DFT results

alpha-tin monoxide, Ta at the Sn position (TaSn), under the most favourable growth conditions for the dopant, Δμ_Ta = -3.77 eV and Δμ_Sn = 0 eV relative to the elemental phases
functional: r2SCAN+rVV10 with HSE06 band edges + a hydrogenic model with r2SCAN's band mass
remark: an unsure finite-size correction; not checked against measurements
ΔE_f(q = 0) with the Fermi energy at the VBM: 3.66 eV